Simulation summary

According to r2SCAN, Pr2Ru3Ge5 [P4/mnc] has a formation energy of -0.67 eV/atom. According to r2SCAN, AlPtTa [F-43m] has a mean on site force constant (Ta) of 270 N/m, a mean on site force constant (Pt) of 255 N/m and a mean on site force constant (Al) of 143 N/m. According to r2SCAN, Mg2ZnO3 [Cc] has an elastic constant (C46) of -27.5 GPa. According to r2SCAN, AlBiSr2S5 [Cmc2_1] has a mean on site force constant (Sr) of 67 N/m, a mean on site force constant (Bi) of 120 N/m, a mean on site force constant (Al) of 192 N/m and a mean on site force constant (S) of 101 N/m. According to r2SCAN, Ir2LaGe2 [P4/nmm] has a highest phonon frequency of 262 cm-1, a mean phonon frequency of 142 cm-1, a Debye temperature of the mean phonon frequency of 273 K, a widest phonon gap of 16 cm-1, a zero point energy of 26.5 meV/atom and an isochoric specific heat at 298 K of 0.178 J/(g K). At the r2SCAN+rVV10 level, Ba(OH)2·H2O [Pmc2_1] shows a vibrational free energy (50 K) of 176 meV/atom, a vibrational free energy (100 K) of 175 meV/atom, a vibrational free energy (200 K) of 166 meV/atom, a vibrational free energy (298 K) of 151 meV/atom, a vibrational free energy (600 K) of 79 meV/atom and a vibrational free energy (1000 K) of -60 meV/atom. According to r2SCAN, TlKO2 [R-3m] has a formation energy of -1.18 eV/atom. According to r2SCAN, K2ZrB2O6 [R-3m] has a rms displacement at 298 K (O, c) of 0.131 Å and a rms displacement at 298 K (O, perpendicular to c) of 0.088 Å. At the r2SCAN level, SnGaEu [P6_3/mmc] shows a mean phonon frequency of 112 cm-1, a Debye temperature of the mean phonon frequency of 214 K, a widest phonon gap of 23 cm-1, a zero point energy of 20.8 meV/atom and an isochoric specific heat at 298 K of 0.214 J/(g K). At the r2SCAN level, SrC2O2N2 [R3c] shows an isochoric specific heat at 298 K of 0.562 J/(g K). At the r2SCAN level, Mg14ZnIn [P4/mmm] shows a highest phonon energy of 35 meV. According to r2SCAN+rVV10, Ca2GeTe3 [Immm] (remark: has imaginary modes; without LO-TO splitting) has a highest zone-center phonon of 198 cm-1. According to r2SCAN, Au2O3 [Fdd2] (at 300 K) has a frequency below which heat is carried (50%) of 60 cm-1 and a frequency below which heat is carried (90%) of 130 cm-1. At the HSE06+SOC level, defect chalcopyrite Al2HgTe4 shows a undoped conductivity over relaxation time (900 K) of 0.00018 ×10¹⁸ per Ω m s. At the PBEsol+U level, RuRhSrO6 [P312] shows an elastic constant (C11) of 212 GPa, an elastic constant (C12) of 125 GPa, an elastic constant (C13) of 58.6 GPa, an elastic constant (C33) of 93.6 GPa, an elastic constant (C44) of 35.9 GPa and an elastic constant (C15) of 13.1 GPa. According to r2SCAN+SOC, electrons in TeSeO [P21/m] has a Seebeck coefficient at 600 K (doping 1e+18 per cm³) of -563 μV/K, a Seebeck coefficient at 600 K (doping 1e+19 per cm³) of -367 μV/K, a Seebeck coefficient at 600 K (doping 1e+20 per cm³) of -189 μV/K and a Seebeck coefficient at 600 K (doping 1e+21 per cm³) of -85 μV/K.